Computed values

LaRhP in P63/mmc, hexagonal by r²SCAN → a-axis length 4.120 Å, unit cell dimension c 8.414 Å